Cu₃Mg in Pmmn, (102)-oriented surface by r2SCAN → workfunction 4.2 eV
Sc₅Ge₂ in C2/c, (11-3)-oriented surface by r2SCAN+rVV10 → workfunction 3.5 eV
La₅Ge₆ in Cmmm, (131)-oriented surface by r2SCAN → workfunction 3.3 eV
Hf₆CuN₄ in Cmcm, (110)-oriented surface by r2SCAN → workfunction 3.4 eV
SrLaNi8B2 in P6/mmm, (11-22) surface, no spin by PBEsol → workfunction 3.6 eV
Ni₂SrAs₂ in I4/mmm, (103)-oriented surface, NM calculation by r2SCAN+rVV10 → workfunction 3.8 eV
Ti5Si2Sb in I4/mcm, (001) surface by PBEsol → workfunction 4.2 eV
A15 Mo₃Ge in Pm-3n, (211)-oriented surface by r2SCAN → workfunction 4.2 eV
Ni4Ge3Si in P21/m, (210) surface, no spin by r2SCAN → workfunction 5.0 eV
TiTa2Mo in F-43m, (210) surface by r2SCAN → workfunction 4.0 eV
AlReGe in I4mm, (110)-oriented surface by r2SCAN → workfunction 4.4 eV
MgY₂Ge₂ in P4/mbm, (221)-oriented surface by r2SCAN → workfunction 3.6 eV